[DFT-r2SCAN] Ca₂Pt₄Ga₃As (space group P-4m2, No. 115): intensity reflection coefficient at 450 nm = 53 %, intensity reflection coefficient at 550 nm = 65 %, intensity reflection coefficient at 633 nm = 70 %, intensity reflection coefficient at 650 nm = 71 %
[DFT-r2SCAN] AgCuOTe (space group P4/nmm, No. 129): mean Bader basin volume V_Bader of Ag = 19.8 Å³, mean Bader basin volume V_Bader of Cu = 11.6 Å³, mean Bader basin volume V_Bader of O = 13.5 Å³, mean Bader basin volume V_Bader of Te = 33.3 Å³
[DFT-r2SCAN] Y3Au4In2 (space group Amm2): CIE 1976 lightness = 79, CIELAB red-green coordinate a* = 0.00, b* value = 5, C* value in CIELAB color space = 5
[DFT-r2SCAN] Ce₃CuSnS₇ (space group P6₃, No. 173): conduction-band density-of-states effective mass = 7.0 m0, effective density of states at the conduction band edge at room temperature = 4.6e+20 cm^-3, spacing of the two lowest conduction bands in the spin channel of the CBM = 0.00 eV, separation between E_c↑ and E_c↓ = 0.26 eV, valence band DOS mass = 34 m0, N_V (300 K) = 4.9e+21 cm^-3
[DFT-HSE06] CsPuHCl6 (space group P1): computed E_gap = 2.72 eV
[DFT-r2SCAN] Co2N (space group P-31m): Bader partial charge averaged over Co sites = 0.62 e, Bader partial charge averaged over N sites = -1.24 e
[DFT-r2SCAN] Na₃Cr₂PuS₆ (space group C2/m, No. 12): electric field gradient (EFG) V_zz at chromium nuclei = -0.36 ×10²¹ V/m², EFG asymmetry parameter η at the Cr site = 0.48, absolute value of eQV_zz/h at the chromium nucleus = 1.29 MHz, Cr NQR frequency ν_NQR (highest line) = 0.671 MHz
[r2SCAN+rVV10] C₈H₈ClCuN₂ (space group P-1, No. 2): m_e* = 11.00 m0
[DFT-r2SCAN] SmIrIn2 (space group Cmcm) (remark: 4f levels left out): computed E_g (with SOC) = 0.00 eV
[DFT-r2SCAN] HfRhPtGa (space group I-4m2, No. 119): CIE 1976 lightness = 79, CIELAB red-green coordinate a* = -3, b* value = 2, C* value in CIELAB color space = 3
[r2SCAN+U] Cs₃WF₈ (space group I-42m, No. 121): hull distance = 0.0 meV/atom, mass per unit volume = 5.28 g cm⁻³
[DFT-HSE06] Na₂ZnPo₂ (space group Ibam, No. 72): computed E_gap = 1.58 eV